First-principles data

rVV10 run on Sn4Ge4SSe7 (No. 6), tellurium-for-selenium substitution (Te_Se) (site 5 of 5), 1 in 14 finished: substitution energy E_sub = 0.41 eV
PBEsol run on Nb3B2 (No. 127), titanium-for-niobium substitution (Ti_Nb) (6-fold site), 1 in 18 finished: substitution energy E_sub = 0.14 eV